Formula	Symmetry	Method	Result
trigonal CrMoNa2S4	P3m1, No. 156	r2SCAN	D_calc 3.64 g cm⁻³; E_compound − E_competing phases 43 meV/atom; cohesive energy 4.01 eV atom⁻¹
monoclinic Li2O3Pt	C2/m, No. 12	r2SCAN	D_calc 7.67 g cm⁻³; E_compound − E_competing phases -78 meV/atom; cohesive energy 4.39 eV atom⁻¹
rhombohedral I6Li2Zr	R-3, No. 148	HSE06+D3	calculated direct gap E_g^dir 2.54 eV; D_calc 5.07 g cm⁻³; E_compound − E_competing phases -25 meV/atom
tetragonal Cl6MnNaRb2	I4/m, No. 87	r2SCAN+U	ΔE_f -1.86 eV atom⁻¹